Calculations on the (10-10) CaSn2Te3 surface in P-3m1, no. 164 (3.9 Å film) with r²SCAN+rVV10 yield a surface energy of 0.50 J/m2. With DFT-LDA, we obtain for the (100) Ta2NbSi2 surface in P4/mbm, no. 127 (10.0 Å film) (remark: doubtful: it includes the strain energy of another functional's geometry) a surface energy of 2.92 J/m2. With MACE-MPA-0+D3(BJ) (machine-learned potential), we obtain for the (100) CaMgGe surface in Pnma, no. 62 (7.4 Å film) a surface energy of 1.14 J/m2. Calculations on the (001) thallium metaphosphate surface in P21/c, no. 14 (12.1 Å film) with DFT (PBEsol) yield a surface energy of 0.14 J/m2. With DFT-LDA, we obtain for the (010) surface of CaPdGe in P21/c (11.4 Å film) (remark: doubtful: it includes the strain energy of another functional's geometry) a surface energy of 1.31 J/m2. With hybrid DFT (HSE06), we obtain for the (010) strontium carbonate surface in P21/m, no. 11 (10.1 Å film) a surface energy of 0.69 J/m2. Calculations on the (11-20) FeCo7 surface in P-6m2, no. 187 (3.7 Å film) with HISS (remark: doubtful: it includes the strain energy of another functional's geometry) yield a surface energy of 1.27 J/m2. With vdW-DF-cx, we obtain for the (010) Mg6InBi5 surface in P-1, no. 2 (19.6 Å film) (remark: doubtful: it includes the strain energy of another functional's geometry) a surface energy of 0.58 J/m2. Calculations on the (10-11) La2Pd6In surface in P-3m1, no. 164 (15.5 Å film) with PET-MAD-S 1.6 (machine-learned potential) yield a surface energy of 1.11 J/m2. Calculations on the (100) LuCuAs2 surface in P4/nmm, no. 129 (3.8 Å film) with HSE03 (remark: doubtful: it includes the strain energy of another functional's geometry) yield a surface energy of 0.99 J/m2. With hybrid DFT (HSE06), we obtain for the (11-20) PtAg2Cu3 surface in R3m, no. 160 (8.1 Å film) (remark: doubtful: it includes the strain energy of another functional's geometry) a surface energy of 1.30 J/m2. With DFT (PBEsol), we obtain for the (10-10) Y2ZrZn3 surface in P-3m1, no. 164 (16.8 Å film) a surface energy of 1.39 J/m2. With DFT (PBEsol), we obtain for the (100) LaAu2In2 surface in I4/mmm, no. 139 (6.5 Å film) a surface energy of 0.99 J/m2. With DFT (PBEsol), we obtain for the (100) surface of ZnIn2SnSb4 in I-42m (6.4 Å film) a surface energy of 0.62 J/m2. With MS1, we obtain for the (100) surface of CsSrCl3 in P4/mbm (15.5 Å film) a surface energy of 0.24 J/m2. With SevenNet-l3i5 (machine-learned potential), we obtain for the (110) Ta2Co2AlSb surface in I-42d, no. 122 (8.2 Å film) a surface energy of 1.64 J/m2. With SevenNet-0 (machine-learned potential), we obtain for the (10-10) surface of Mg3Y3PdCu2 in P-62m (19.2 Å film) a surface energy of 0.86 J/m2. With DFT (PBEsol), we obtain for the (11-20) surface of RuNi in P3m1 (3.9 Å film) a surface energy of 3.05 J/m2. With PET-MAD-S 1.6 (machine-learned potential), we obtain for the (100) CuSbSe surface in Pmn21, no. 31 (9.6 Å film) a surface energy of 0.42 J/m2. With DFT-LDA, we obtain for the (101) BaNiGe surface in P4/nmm, no. 129 (11.3 Å film) (remark: doubtful: it includes the strain energy of another functional's geometry) a surface energy of 0.85 J/m2. Calculations on the (11-20) ordered Mg0.5Cd0.5S surface in R3m, no. 160 (8.1 Å film) with SevenNet-0 (machine-learned potential) yield a surface energy of 0.48 J/m2. Calculations on the (100) surface of YSc2N3 in P4/nmm (4.9 Å film) with MS-PBEl (remark: doubtful: it includes the strain energy of another functional's geometry) yield a surface energy of 2.71 J/m2. With DFT-LDA, we obtain for the (010) ordered Hf0.5Zr0.25Ti0.25N surface in C2/m, no. 12 (7.9 Å film) (remark: doubtful: it includes the strain energy of another functional's geometry) a surface energy of 3.37 J/m2. With DFT (PBEsol), we obtain for the (110) FeCo2Ni surface in P4mm, no. 99 (7.0 Å film) a surface energy of 2.88 J/m2. Calculations on the (100) Ti5In2Sn surface in I4/mmm, no. 139 (6.2 Å film) with hybrid DFT (HSE06) (remark: doubtful: it includes the strain energy of another functional's geometry) yield a surface energy of 1.64 J/m2. Calculations on the (100) surface of MgCd2O3 in Cmc21 (15.8 Å film) with hybrid DFT (HSE06) yield a surface energy of 0.90 J/m2. Calculations on the (100) surface of stishovite (silica) in P42/mnm, no. 136 (8.4 Å film) with r²SCAN+D3(BJ) yield a surface energy of 1.64 J/m2. In experiments on SiO2 (amorphous), the mean surface energy is 0.259 J/m² (296 K, surface enthalpy, dried precipitated silica gel, heat of solution calorimetry). Calculations on the (11-20) BeZn4S5 surface in R3m, no. 160 (3.7 Å film) with DFT (r2SCAN) yield a surface energy of 0.41 J/m2. Calculations on the (100) surface of YNiAl2 in Cmmm (4.2 Å film) with MACE-MPA-0 (machine-learned potential) yield a surface energy of 1.29 J/m2. With DFT (PBEsol), we obtain for the (100) MnAl3 surface in P42/mnm, no. 136 (9.3 Å film) a surface energy of 1.87 J/m2. Calculations on the (110) ordered Ba0.5Sr0.5Al surface in Cmcm, no. 63 (8.8 Å film) with DFT (r2SCAN) (remark: doubtful: it includes the strain energy of another functional's geometry) yield a surface energy of 0.67 J/m2. Calculations on the (001) surface of BaIr4Ge6 in I-42m (13.4 Å film) with DFT (r2SCAN) yield a surface energy of 1.03 J/m2.